| formula | case | functional | remark | s-channel spin population in the atom's projector augmented-wave sphere [electrons] | p-projected spin density integrated over the atomic PAW sphere [electrons] |
|---|---|---|---|---|---|
| InGaZnO4 in the amorphous phase | O atom (neighbours In at 2.08 Å (which has 5 O), In at 2.08 Å (5 O), In at 2.18 Å (5 O); 2.66 Å from the defect) at an O vacancy (charge +1; the missing O was bonded to 2 In and 2 Zn; nearest metals Zn at 1.9 Å, In at 2.1 Å, In at 2.4 Å, Ga at 3.0 Å and Zn at 3.4 Å) | HSE06 on r2SCAN geometries | a learned potential made the glass; it may ionize in a larger cell; this form is never the stable one in HSE06 | 0.006 | 0.040 |